r²SCAN+rVV10 with HSE06 band edges gives R-3m NaLuS2(0001) on Fm-3m CdO(100) a valence band offset of NaLuS$_2$ with respect to CdO of 0.75 eV and a conduction band offset of NaLuS$_2$ with respect to CdO of 3.11 eV.

r²SCAN+rVV10 gives an AlInAs$_2$(100) [zincblende (110)]/InGaP$_2$(100) [zincblende (110)] junction (remark: not checked against measurements) a valence band offset of AlInAs$_2$ with respect to InGaP$_2$ of 0.25 eV and a conduction band offset of AlInAs$_2$ with respect to InGaP$_2$ of 0.00 eV.

r²SCAN+rVV10 with HSE06 band edges predicts that a BiOCl(001)/La$_2$Sn$_2$O$_7$(100) junction has a valence band offset of BiOCl with respect to La$_2$Sn$_2$O$_7$ of -0.69 eV.

r²SCAN+rVV10 with HSE06 band edges gives Pm-3m SrZrO3(110) on Fm-3m ZrO2(110) a valence band offset of SrZrO$_3$ with respect to ZrO$_2$ of -0.30 eV and a conduction band offset of SrZrO$_3$ with respect to ZrO$_2$ of -0.44 eV.

r²SCAN+rVV10 with HSE06 band edges predicts that a CoF$_2$(100)/TeO$_2$(100) junction has a valence band offset of CoF$_2$ with respect to TeO$_2$ of -0.48 eV and a conduction band offset of CoF$_2$ with respect to TeO$_2$ of 0.36 eV.

r²SCAN+rVV10 with HSE06 band edges predicts that a LaCuOS(101)/Te(10-10) junction has a valence band offset of LaCuOS with respect to Te of -0.01 eV and a conduction band offset of LaCuOS with respect to Te of 2.43 eV.

HSE06 hybrid DFT predicts that an AgAlSe$_2$(103)/AgGaSe$_2$(103) junction, lattice match 4 (remark: not checked against measurements) has a valence band offset of AgAlSe$_2$ with respect to AgGaSe$_2$ of -0.25 eV and a conduction band offset of AgAlSe$_2$ with respect to AgGaSe$_2$ of 0.66 eV.

r²SCAN+rVV10 with HSE06 band edges predicts that Cmce Ba2PdF6(100) on Immm RbO(001) has a valence band offset of Ba$_2$PdF$_6$ with respect to RbO of -1.97 eV and a conduction band offset of Ba$_2$PdF$_6$ with respect to RbO of -1.44 eV.